Calculated properties

Formula  Space group  Theory  Mean distance from the Nb site to its 12 nearest neighbours [Å]
NbIr2  C2/m  r2SCAN  2.795